- Au<sub>3</sub>RhHf<sub>2</sub> [P4mm]: r2SCAN calculated band gap 0.00 eV